First-principles data

* metal-ferroelectric-metal stack of (001)-oriented Pca2_1 HfO2 and Co-terminated CoSi2(001) at zero bias, 8-cation-layer film, CaF2-type CoSi2 electrodes strained to the film's lattice, monodomain, sharp interfaces, polarization referenced to the cubic fluorite phase: r²SCAN+rVV10 (remark: not checked against measurements) minimum in-plane principal strain applied to the electrode to match the film (positive for tension) -5.6 %, algebraically larger principal strain of the electrode made commensurate with the film (compression negative) -1.6 %
* short-circuited RuO2(101)/wz-AlN(0001)/RuO2(101) heterostructure with each electrode terminated by its O plane, film thickness 8 cation planes, misfit strain taken up by rutile RuO2, no domain walls: r²SCAN+rVV10 (remark: not checked against measurements) minimum in-plane principal strain applied to the electrode to match the film (positive for tension) -1.5 %, algebraically larger principal strain of the electrode made commensurate with the film (compression negative) 4.0 %
* polar orthorhombic Hf0.5Zr0.5O2(001) thin film (space group Pca2_1) with rhodium (001) top and bottom electrodes shorted together, ferroelectric: ordered alloy, 8 cation layers, single domain, electrodes: FCC Rh strained to the ferroelectric, interfaces: abrupt, polarization reference: cubic fluorite: r²SCAN+rVV10 (remark: not checked against measurements) minimum in-plane principal strain applied to the electrode to match the film (positive for tension) -6.2 %, algebraically larger principal strain of the electrode made commensurate with the film (compression negative) -2.3 %
* polar orthorhombic Hf0.5Zr0.5O2(111) thin film (space group Pca2_1) with copper (111) top and bottom electrodes shorted together, ferroelectric: ordered alloy, 6 cation layers, single domain, electrodes: FCC Cu strained to the ferroelectric, interfaces: abrupt, polarization reference: cubic fluorite: r²SCAN+rVV10 (remark: not checked against measurements) minimum in-plane principal strain applied to the electrode to match the film (positive for tension) -5.7 %, algebraically larger principal strain of the electrode made commensurate with the film (compression negative) -3.2 %
* a shorted capacitor of tetragonal (P4mm) BaTiO3 (001) between Ni-ended NiAl(001) electrodes, 17 cation planes thick, ending in BaO, CsCl-type NiAl strained to fit the film, abrupt single-domain model: r²SCAN+rVV10 (remark: not checked against measurements) minimum in-plane principal strain applied to the electrode to match the film (positive for tension) -1.8 %, algebraically larger principal strain of the electrode made commensurate with the film (compression negative) -1.8 %
* metal-ferroelectric-metal stack of (111)-oriented Pca2_1 HfO2 and V-terminated VN(111) at zero bias, 6-cation-layer film, NaCl-type VN coherently strained to it, single domain, atomically abrupt interfaces, cubic fluorite as the polarization reference: r²SCAN+rVV10 (remark: not checked against measurements) minimum in-plane principal strain applied to the electrode to match the film (positive for tension) -7.3 %, algebraically larger principal strain of the electrode made commensurate with the film (compression negative) -4.9 %
* wurtzite Al0.67Sc0.33N(0001) capacitor with Ti(0001) electrodes under short-circuit boundary conditions, monodomain ordered-alloy slab of 8 cation planes, minority cations forming zigzag chains, hcp Ti strained to be commensurate with the slab: r²SCAN+rVV10 (remark: not checked against measurements) minimum in-plane principal strain applied to the electrode to match the film (positive for tension) -3.7 %, algebraically larger principal strain of the electrode made commensurate with the film (compression negative) -3.2 %
* a shorted capacitor of polar (Pca21) HfO2 (001) between Ta-ended TaC(111) electrodes, 8 cation planes thick, rock-salt TaC strained to fit the film, abrupt single-domain model, polarization counted from cubic fluorite: r²SCAN+rVV10 (remark: not checked against measurements) minimum in-plane principal strain applied to the electrode to match the film (positive for tension) -4.5 %, algebraically larger principal strain of the electrode made commensurate with the film (compression negative) -4.3 %
* short-circuited TaN(111)/wz-Al0.67Sc0.33N(0001)/TaN(111) heterostructure with each electrode terminated by its N plane, 8 cation layers thick, ordered alloy with minority cations in zigzag chains, rock-salt TaN strained to match the film, abrupt interfaces, single domain: r²SCAN+rVV10 (remark: not checked against measurements) minimum in-plane principal strain applied to the electrode to match the film (positive for tension) 4.9 %, algebraically larger principal strain of the electrode made commensurate with the film (compression negative) 5.4 %
* short-circuited MoN(0001)/Ga0.67Sc0.33N(0001)/MoN(0001) capacitor with a wurtzite film and Mo-terminated electrodes, 8 cation planes thick, ordered alloy with zigzag chains of the rarer cation, NiAs-type MoN strained to fit the film, single domain: r²SCAN+rVV10 (remark: not checked against measurements) minimum in-plane principal strain applied to the electrode to match the film (positive for tension) 0.3 %, algebraically larger principal strain of the electrode made commensurate with the film (compression negative) 0.4 %
* a shorted capacitor of polar (Pca21) ZrO2 (001) between Nb(110) electrodes, 8 cation planes thick, bcc Nb strained to fit the film, abrupt single-domain model, polarization counted from cubic fluorite: r²SCAN+rVV10 (remark: not checked against measurements) minimum in-plane principal strain applied to the electrode to match the film (positive for tension) -3.6 %, algebraically larger principal strain of the electrode made commensurate with the film (compression negative) -1.8 %
* tetragonal BaTiO3(001) thin film (space group P4mm) with platinum (001) top and bottom electrodes shorted together, 17-cation-layer film, TiO2 termination, biaxial epitaxial strain of -3%, fcc-Pt strained to the film lattice, abrupt monodomain model: r²SCAN+rVV10 (remark: not checked against measurements) minimum in-plane principal strain applied to the electrode to match the film (positive for tension) -2.3 %, algebraically larger principal strain of the electrode made commensurate with the film (compression negative) -2.3 %
* a shorted capacitor of wurtzite AlN (0001) between Al(110) electrodes, 8 cation planes thick, fcc Al strained to fit the film, abrupt single-domain model: r²SCAN+rVV10 (remark: not checked against measurements) minimum in-plane principal strain applied to the electrode to match the film (positive for tension) -4.7 %, algebraically larger principal strain of the electrode made commensurate with the film (compression negative) -2.7 %
* a shorted capacitor of tetragonal (P4mm) BaTiO3 (001) between Pd(001) electrodes, 16 cation planes thick, ending in TiO2 below and BaO above, fcc Pd strained to fit the film, abrupt single-domain model: r²SCAN+rVV10 (remark: not checked against measurements) minimum in-plane principal strain applied to the electrode to match the film (positive for tension) 1.7 %, algebraically larger principal strain of the electrode made commensurate with the film (compression negative) 1.7 %
* shorted FeCAP made of (001)-oriented Pca21 Hf0.5Zr0.5O2 and Mo(111) electrodes, thickness 8 cation planes, chemically ordered alloy, bcc-Mo strained in plane to the ferroelectric, atomically sharp interfaces, monodomain, polarization with respect to the cubic fluorite phase: r²SCAN+rVV10 (remark: not checked against measurements) minimum in-plane principal strain applied to the electrode to match the film (positive for tension) -6.3 %, algebraically larger principal strain of the electrode made commensurate with the film (compression negative) -0.9 %
* tetragonal PbZr0.5Ti0.5O3(001) thin film (space group P4mm) with silver (001) top and bottom electrodes shorted together, 17 cation planes thick, ending in (Zr,Ti)O2, ordered alloy, fcc Ag strained to fit the film, abrupt single-domain model: r²SCAN+rVV10 (remark: not checked against measurements) minimum in-plane principal strain applied to the electrode to match the film (positive for tension) -2.4 %, algebraically larger principal strain of the electrode made commensurate with the film (compression negative) -2.4 %